Calculated properties

Calculations on an isolated sheet of AsCdISr [R-3m] (1 layer) with HSE06+D3 yield a theoretical band gap of 1.45 eV.
Calculations on Al4BrClI2Te4 [P1] with GW (G0W0 from r2SCAN) yield a theoretical band gap of 3.70 eV.